compound & space group & method & lowest d-d exciton energy (BSE) [eV] \\
\hline
Li8TcO6 & R-3 & the spin-polarised Bethe-Salpeter equation (on G0W0's levels from HSE06) & 3.32 \\
MgCoCr4O8 & F-43m & the spin-polarised Bethe-Salpeter equation (on G0W0's levels from HSE06) & 0.43 \\